With DFT-PBEsol, we obtain for the band of the bend of OH bonded to two Al (the highest in wavenumber of 3 such; 2 modes per cell) at the reacting site before the step O-H* + HfCl4 → O-HfCl3* + HCl on amorphous Al2O3 with 7.2 OH per nm² (1.1 nm² cell) (remark: not checked against measurements; one small patch, and a learned potential made the glass; other bonds also changed, which the equation doesn't show; rough, from few k-points) an infrared intensity (per cell, summed over both in-plane directions) of 600 km/mol. With r²SCAN+rVV10, we obtain for the band of the C-H stretch of CH bonded to two C and Hf (mixed with the O-H stretch of hydrogen-bonded OH bonded to Si; 11 modes per cell) at the reacting site after the step O-Hf(C5H5)2Cl* + H2O → O-Hf(C5H5)2(OH)* + HCl (earlier: HfCp2Cl2 binds at O-H and loses Cl as HCl) on α-cristobalite SiO2(101) slab bearing 4.9 single silanols (≡Si-OH) per square nanometer of surface (cell area 1.6 nm²) (remark: not checked against measurements; the product may have lower forms) an infrared intensity (per cell, field normal to the surface) of 240 km/mol. Calculations on the band of the wag of BH2 bonded to Si and Sn (one mode per cell) at the reacting site after the step BH3(g) → BH2* + H* (at the two atoms of one dimer (bare Si and bare Sn)) on clean Si(001)-2×1 (2.4 nm² cell) with r²SCAN+rVV10 (remark: not checked against measurements; the product may have lower forms) yield an infrared intensity (per cell, field normal to the surface) of 0.0 km/mol. Calculations on the band of the umbrella of CH3 bonded to two Ru (mixed with the antisymmetric deformation of CH3 bonded to two Ru; one mode per cell) at the reacting site after the step AlMe3 → AlMe2* + Me* on clean Ru(0001) (cell area 1.0 nm²) with r²SCAN+rVV10 (remark: not checked against measurements; the product may have lower forms) yield an infrared intensity (per cell, field normal to the surface) of 2.8 km/mol. With DFT-PBEsol, we obtain for the band of the bend of OH bonded to Hf (one mode per cell) at the reacting site before the step O-H* + GaEt3 → O-GaEt2* + C2H6 on hydroxylated monoclinic HfO2(-111), with 2.3 terminal OH and 2.3 bridging OH per nm² (1.3 nm² cell) (remark: not checked against measurements) an infrared intensity (per cell, field normal to the surface) of 18 km/mol. With DFT-PBEsol, we obtain for the band of the Mo-N stretch of N bonded to Mo and Si (mixed with the Si-N stretch of N bonded to Mo and Si; twist of NH2 bonded to two Si; one mode per cell) at the reacting site before the step N-MoF5* + N2H4 → N-MoF4(NHNH2)* + HF (earlier: MoF6 binds at N-H and loses F as HF; one surface proton had also moved) on β-Si3N4(0001) surface terminated with 6.0 NH2 and 6.0 NH per nm² (cell area 1.5 nm²) (remark: not checked against measurements; rough, from few k-points) an infrared intensity (per cell, summed over both in-plane directions) of 44 km/mol.